Computed values

| formula | system | method | remark | result |
|---|---|---|---|---|
| In-doped Σ19 (116)[1-10] symmetric tilt grain boundary in bcc Mo | one solute atom per 0.61 nm² | DFT-r2SCAN | not checked against measurements | FS segregation energy with the solute in its most stable site on either fracture surface, substitutional site in bulk Mo as zero (negative = bound) -2.87 eV |
| Y segregant at the Al-terminated Mo(110)/α-Al2O3(0001) coincidence interface | one solute atom per 0.77 nm², matched at 11:4 surface cells, rotated by 7.1°, Al2O3 strained by 2.4% and -3.9% | DFT-r2SCAN | not checked against measurements; an idealized interface, with no sites tried inside the Al2O3; the cell's two interfaces act on each other across the thin layer | solute free-surface segregation energy, Mo fracture surface vs bulk Mo substitutional site (negative if favourable) -3.49 eV |